Simulation summary

formula  symmetry  system  theory  remark  magnetic moment per atom [μB per atom]
ZrV2Te6  C2/m  2D form, 1 layer thick  HSE06+D3(BJ)  doubtful: the cells may differ in a second way, such as a distortion that only some of them made, so their differences needn't come from the stated change  0.4